Calculated properties

Calculations on PaPtIn (F-43m, cubic) with PBEsol, at 300 K with vibrations yield a mean atomic volume at room temperature from the PBEsol functional with lattice vibrations of 24.07 A^3/atom. With r²SCAN+rVV10, we obtain for CuGaGeTe4 (I-4, tetragonal) a crystal density of 5.80 g/cm3, a decomposition energy (negative if stable) of -7 meV per atom and a cohesive energy (E_coh) of 3.24 eV atom⁻¹. Calculations on La2Sn2O7 (Fd-3m, cubic) with r²SCAN, of the electrons alone, at long wavelengths yield a refraction index of 2.047 and a double refraction of 0.000. With DFT (r2SCAN), we obtain for CaPdP (P-6m2) a cell volume per atom of 19.9 A^3/atom.